crystal	space group	case	functional	remark	result
Li4FeSnO6	C2, monoclinic	-	r2SCAN+U	has imaginary modes; without LO-TO splitting	maximum zone-center phonon frequency (no LO-TO splitting) 614 cm-1
Y2IrAl4Ge2	I4/mmm, tetragonal	-	DFT (r2SCAN)	-	resistivity ρ at 300 K 27.0 micro-ohm cm
Mg2(AsO4)F	Cc, monoclinic	-	DFT (r2SCAN)	signs depend on the cell's orientation	ionic Pockels coefficient r11 -0.42 pm/V; ionic Pockels coefficient r33 -0.25 pm/V; ionic Pockels coefficient r23 -0.26 pm/V; ionic Pockels coefficient r21 -0.16 pm/V; ionic Pockels coefficient r13 -0.28 pm/V; ionic Pockels coefficient r31 -0.18 pm/V
BiGaTeO6	P312, trigonal	evaluated at temperature T = 300 K	DFT (r2SCAN)	-	frequency at 50% cumulative lattice thermal conductivity 64 cm-1; frequency at 90% cumulative lattice thermal conductivity 278 cm-1
half-Heusler DyNiBi	-	-	hybrid DFT (HSE06)	-	300 K conductivity-to-relaxation-time ratio (undoped) 0.013 ×10¹⁸ per Ω m s; 600 K conductivity-to-relaxation-time ratio (undoped) 0.68 ×10¹⁸ per Ω m s; 900 K conductivity-to-relaxation-time ratio (undoped) 3.1 ×10¹⁸ per Ω m s
MgTi2O5	C2/c, monoclinic	-	DFT (r2SCAN)	-	Mg phonon band center 320 cm-1; Ti phonon band center 314 cm-1; O phonon band center 448 cm-1
Ga5As2PS3	Pmm2, orthorhombic	conduction-band electrons	r2SCAN with spin–orbit coupling	-	600 K Seebeck coefficient when doped to 1e+18 carriers per cubic centimeter -446 uV/K; 600 K Seebeck coefficient when doped to 1e+19 carriers per cubic centimeter -259 uV/K; 600 K Seebeck coefficient when doped to 1e+20 carriers per cubic centimeter -119 uV/K
Cu2MgSiTe3S	Cm	at 600 K	r2SCAN+rVV10	-	κ_ph ∥ a 2.4 W m⁻¹ K⁻¹; b-axis lattice thermal conductivity 2.1 W m⁻¹ K⁻¹; κ_L,c 2.1 W m⁻¹ K⁻¹